Simulation summary

Calculations on interstitial oxygen near the interface between amorphous SiO2 and the underlying amorphous InGaZnO4 (6.2 Å inside amorphous InGaZnO4 from interface 2, coordinated by 1 In, 1 O and 1 Zn in the +2 charge state and by 2 Ga, 1 In and 1 Zn in the -2 state) with HSE06 hybrid DFT (remark: one site in one model) yield a total spin magnetic moment (q = +2) of 0.00 Bohr magnetons, a shortest bond length of the O atom, to O, charge state +2 of 1.412 angstrom and an IAO atomic charge of O for the defect in charge state +2 of -0.55 e.

Calculations on an O dangling bond (backed by one Hf) with F in place of the O near the interface of amorphous HfO2 on monolayer WS2 (in the amorphous HfO2, 2.0 Å away from interface 1) with HSE06+D3(BJ) (remark: one site in one model) yield a total spin magnetic moment (q = 0) of 0.00 Bohr magnetons, a F–Hf bond length, the shortest bond of the F atom, in charge state 0 of 1.912 angstrom and an IAO atomic charge of F for the defect in charge state 0 of -0.50 e.

With HSE06 hybrid DFT, we obtain for free-standing 2H-MoTe2 monolayer with an adsorbed Na atom (remark: may be a broken-symmetry spin state; such sites, shapes and spins missed their lab check) a total spin magnetisation (q = 0) of 1 Bohr magnetons.

With HSE06-D3(BJ) on r²SCAN+rVV10 geometries, we obtain for a single nitrogen atom on a pristine suspended single-layer 1H-MoS2 membrane (at the point of landing) a total m_spin of 1 Bohr magnetons and a theoretical Γ–Γ electronic gap with 81 membrane atoms per supercell of 1.41 eV.

With HSE06 hybrid DFT, we obtain for free-standing 2H-WSe2 monolayer with an adsorbed Si atom (remark: such sites, shapes and spins missed their lab check) a total spin magnetisation (q = +2) of 0.0 Bohr magnetons, a separation between the Si atom and its closest neighbour, Se, for q = +2 of 2.43 angstrom, an elevation of the silicon atom above the sheet's outer plane of atoms with charge +2 of 1.37 angstrom, a net Bader charge of Si in the +2 charge state of 1.03 e, a total spin magnetisation (q = +1) of 1 Bohr magnetons and a separation between the Si atom and its closest neighbour, Se, for q = +1 of 2.46 angstrom.

With HSE06 hybrid DFT, we obtain for an O vacancy near the interface of amorphous Al2O3 on amorphous InGa3Zn2O8 (2.4 Å into the amorphous InGa3Zn2O8 from interface 1, at a site bonded to 2 Ga + 2 Zn) (remark: one site in one model) a total spin magnetic moment (q = +1) of 1 Bohr magnetons, a minimum cross-vacancy Ga-Zn distance, q = +1 of 2.77 angstrom and a Hirshfeld spin moment of the Ga atom carrying the most spin, charge state +1 of 0.39 Bohr magnetons.

With HSE06 hybrid DFT, we obtain for missing O atom with 2 H atoms added, near the boundary of amorphous Al2O3 on amorphous InGaZnO4 (in the amorphous InGaZnO4, 1.5 Å away from interface 1) (remark: one site in one model; the passivant doesn't stay bonded at the defect) a total spin magnetic moment (q = +4) of 0.00 Bohr magnetons.

With HSE06 hybrid DFT, we obtain for interstitial H near the interface of SiO2 on Si(110) (2.2 Å into the Si from interface 1, bonded to 2 Si at charge +1, bonded to 1 Si at charge -1) (remark: one site in one model) a total spin magnetic moment (q = 0) of 1 Bohr magnetons, a H–Si bond length, the shortest bond of the H atom, in charge state 0 of 1.542 angstrom, an IAO atomic charge of H for the defect in charge state 0 of -0.14 e and a Hirshfeld spin moment of the Si atom carrying the most spin, charge state 0 of 0.33 Bohr magnetons.